DFT results

[scalar-relativistic r2SCAN] isolated neutral F–Re diatomic system, zero of energy at infinitely separated atoms, lowest electronic state obtained (remark: not checked against measurements): potential energy of interaction with the atoms 0.2 Å apart = 10505.5 eV, potential energy of interaction with the atoms 0.25 Å apart = 6455.6 eV, potential energy of interaction with the atoms 0.3 Å apart = 4164.6 eV, potential energy of interaction with the atoms 0.35 Å apart = 2765.9 eV, potential energy of interaction with the atoms 0.4 Å apart = 1906.1 eV, potential energy of interaction with the atoms 0.45 Å apart = 1355.5 eV